DFT results

Q: What does r²SCAN give for GdURu₂ (P4/mmm, #123)?
A: The electrons per atom (filled shells, Gd 5d) is 2.0, the band centre from the Fermi level (filled shells, Gd 5d) is -2.16 eV, the electrons per atom (filled shells, Gd 4f) is 7.0, the band centre from the Fermi level (filled shells, Gd 4f) is -5.10 eV, the electrons per atom (filled shells, U 6d) is 2.8 and the band centre from the Fermi level (filled shells, U 6d) is -3.20 eV.

Task: estimate the r²SCAN result for BaRhBN (P4/nmm, #129).
Answer: resistivity times mean free path along worst axis 404 ×10⁻¹⁶ Ω m²